BEEF-vdW gives a neutral native Te interstitial (Te_i) in Ba2GeTe5 (Cm) (32-atom cell, from the pure elements) (remark: doubtful: it includes the strain energy of another functional's geometry) an E_form of 0.54 eV.

r2SCAN gives Ga replacing Al (Ga_Al) in Mg4Pt5Al intermetallic (P4/mmm) (1 in 4) a ΔE_sub of 1.04 eV.